Computed values

crystal & space group & functional & result \\
\hline
CsHg$_{2}$AlF$_{6}$ & P4$_{2}$/mmc & DFT-r2SCAN & density ρ 6.61 g/cm^3; cohesive energy 3.75 eV per atom \\
AlSiCN & P3m1 & DFT-HSE06 & calculated band-gap energy 2.71 eV \\